DFT results

Formula & Case & Theory & Remark & Result \\
\hline
vitreous Si$_2$N$_2$O & reaction Si-O + HF → Si-F + H-O of one molecule with one Si-O bond, one bond chosen for a low TS, 1.62 Å long, coordination 2 O + 2 N at the attacked Si and 2 Si at the leaving O, angle at that O 94° & r2SCAN on r2SCAN+rVV10 geometries & the same calculation in r2SCAN+rVV10 missed its lab check on reaction energies; a learned potential made the glass; other bonds change too; the molecule splits at another bond first; the attacked bond doesn't fully break & product-state energy with the free molecule plus empty glass as the zero of energy (negative = more stable) -0.75 eV \\
Sr$_3$Ti$_2$O$_7$ (Ruddlesden-Popper) & (001) film clamped to the lattice of SrRuO3, space group I4/mmm, the ideal Ruddlesden-Popper cell's axes a ≤ b & DFT (LDA) & the same calculation in r2SCAN+rVV10 missed its lab check; r2SCAN+rVV10 missed a lab check of how strain shifts anatase's soft mode & soft-mode frequency ω$_s$ in the a direction 91 1/cm; wavenumber of the soft transverse optical phonon polarised along b 91 1/cm; soft-mode frequency ω$_s$ in the c direction 201 1/cm; relative contribution of the soft mode to the lattice dielectric constant along a 0.25; relative contribution of the soft mode to the lattice dielectric constant along b 0.25; ratio of the soft-mode dielectric strength to the ionic permittivity along c 0.31 \\
gaseous AsHF2 & name: difluoroarsine & ωB97M-V//ωB97X-D3(BJ) & - & change in cation energy upon geometry optimization from the neutral structure -0.36 eV \\
decomposition of the NH adsorbate to H and N adatoms on iridium (211) & - & harmonic transition-state theory on rev-vdW-DF2 & this method missed its lab check on barriers & log10 of the forward rate constant in s⁻¹ at 200 °C 2.2; log10 of the forward rate constant in s⁻¹ at 300 °C 4.1; log10 of the forward rate constant in s⁻¹ at 400 °C 5.4; log10 of the reverse rate coefficient in s⁻¹ per surface site at 300 °C, for unit coverages of the reacting species 2.1 \\
complex formation equilibrium [Sc(H$_2$O)$_7$]³⁺ + C$_4$H$_4$O$_6$²⁻ ⇄ [Sc(C$_4$H$_4$O$_6$)(H$_2$O)$_4$]⁺ + 3 H$_2$O in aqueous medium & ligand, in any protonation state: L-tartrate & ωB97M-V/C-PCM//B3LYP-D4 with no outer waters & the same calculation in ωB97M-V/SMD missed its lab check & log K for binding at 25 °C 30.0 \\
neutral loss of NO on electron ionization of gaseous Rh(CO)$_2$(NO) (products: Rh(CO)$_2$⁺ + NO + 2 e⁻) & - & ωB97M-V//ωB97X-D3(BJ) & not checked against measurements; unsure, as CCSD(T) disagrees; a ground state's spin is unsure & minimum energy thermochemically required for the reaction at 0 K 9.24 eV \\
the reaction cyclo[C(O)CCHCH2CCHCHCH2]* + O* → cyclo[C(O)CCHCHCCHCHCH2]* + OH* on Rh(211) & - & rev-vdW-DF2 & this method missed its lab check & activation barrier with respect to the separately adsorbed reactants 1.09 eV \\
tetragonal (P42/nmc) Hf0.5Zr0.5O2 & clamped to the polar phase's (011) plane at +1% biaxial strain, in its own lowest orientation, one quasi-random Hf16Zr16O64 cell & DFT-PBEsol & not checked against measurements & pseudocubic short-axis length 5.052 Å; length of the middle pseudocubic axis 5.052 Å; long-axis lattice parameter of the pseudocubic cell 5.295 Å \\